With DFT-PBEsol, we obtain for a (010) thin film of Ru<sub>2</sub>CuAl<sub>3</sub> (slab thickness ca. 12 Å, Miller indices {110} in the underlying cubic lattice, Co substitution at the outermost Ru positions) a magnetic moment of 0.08 μB per atom. With TM, we obtain for ErCo2Si2 (space group I4/mmm) a magnetic moment of 0.53 μB per atom. Calculations on VPt<sub>2</sub>S<sub>4</sub>Te<sub>2</sub> (space group C2/m, monoclinic) with HISS yield a magnetic moment of 0.20 μB per atom. Calculations on AgRh<sub>5</sub>Co<sub>6</sub>Al<sub>4</sub> (space group Cm, monoclinic) with DFT-r2SCAN (remark: doubtful: it relaxed to a cell whose proportions differ from the given one's by over 8%) yield a magnetic moment of 0.78 μB per atom. With HISS, we obtain for the LaTa<sub>2</sub>Fe<sub>3</sub> (110) surface (space group P4/mmm, tetragonal) (film 8.6 angstroms in thickness) a magnetic moment of 0.79 μB per atom. Calculations on a (100) film of FePt2Ni (about 9 Å thick) with HLE17 yield a magnetic moment of 1.15 μB per atom. With WC, we obtain for BaCoS<sub>2</sub>O<sub>8</sub> (space group C2/m, monoclinic) a magnetic moment of 0.25 μB per atom. With DFT-PBEsol, we obtain for the rocksalt uranium monoantimonide (110) surface (film 8.6 angstroms in thickness) a magnetic moment of 1.37 μB per atom. Calculations on the Fe<sub>8</sub>Al<sub>2</sub>Si (001) surface (space group C2/m, monoclinic) (film 10.6 angstroms in thickness) with DFT-PBEsol yield a magnetic moment of 1.34 μB per atom. With vdW-DF2, we obtain for the (0001) surface of Pu<sub>2</sub>O<sub>3</sub> (diplutonium trioxide) (space group P-3m1, trigonal) (film 11.7 angstroms in thickness) a magnetic moment of 2.00 μB per atom. With DFT (LDA), we obtain for the V<sub>3</sub>Co<sub>7</sub> (100) surface (space group C2/m, monoclinic) (film 6.2 angstroms in thickness) (remark: doubtful) a magnetic moment of 0.24 μB per atom. With DFT-PBEsol, we obtain for the (010) surface of Ba2CoB2O6 (space group C2/m) (7.9 Å film) (remark: not the ground state) a magnetic moment of 0.27 μB per atom. Calculations on a (001) film of Fe2Pd6Ag (about 8 Å thick (on the ordered crystal's own axes), with Ni for the outermost Fe) with rev-vdW-DF2 yield a magnetic moment of 0.40 μB per atom. With DFT-r2SCAN, we obtain for the Ca<sub>2</sub>CrNbO<sub>6</sub> (010) surface (space group P2<sub>1</sub>/c, monoclinic) (film 5.5 angstroms in thickness) (remark: not the ground state) a magnetic moment of 0.30 μB per atom. Calculations on the (001) surface of Ba2VS4 (space group I4/mmm) (15.6 Å film) with DFT-HSE06 yield a magnetic moment of 0.14 μB per atom. With DFT-PBEsol, we obtain for TiMn7In (space group Imm2) (remark: doubtful) a magnetic moment of 0.40 μB per atom. With DFT-PBEsol, we obtain for a (100) thin film of Mn<sub>2</sub>ZrGe<sub>2</sub> (slab thickness of about 8 Å, surface indexed in the ordered cell) a magnetic moment of 0.81 μB per atom. With DFT-HSE06, we obtain for the VWSn (110) surface (space group I4/mmm, tetragonal) (film 8.9 angstroms in thickness) a magnetic moment of 0.48 μB per atom. Calculations on PuOF (space group P4/nmm) with DFT-HSE06 yield a magnetic moment of 1.67 μB per atom. With HISS, we obtain for a two-dimensional structure of CoC<sub>4</sub>N<sub>2</sub>H<sub>8</sub>O<sub>4</sub> (space group C2/m, monoclinic) (1-layer) a magnetic moment of 0.16 μB per atom. With DFT-r2SCAN, we obtain for a (001) thin film of LuVO<sub>4</sub> (lutetium vanadate) (slab thickness of about 8 Å, indexed in the ordered cell, O atoms nearest the surface replaced with Se) a magnetic moment of 0.16 μB per atom. With DFT-r2SCAN, we obtain for Pd<sub>3</sub>NiZn<sub>2</sub> (space group Cmmm, orthorhombic) a magnetic moment of 0.12 μB per atom. With BLYP, we obtain for the (010) surface of Na3SbCo2O6 (space group C2/m) (9.1 Å film) a magnetic moment of 0.50 μB per atom. With DFT-HSE06, we obtain for the UV<sub>2</sub>O<sub>6</sub> (11-20) surface (space group P-31m, trigonal) (film 7.4 angstroms in thickness) a magnetic moment of 0.44 μB per atom.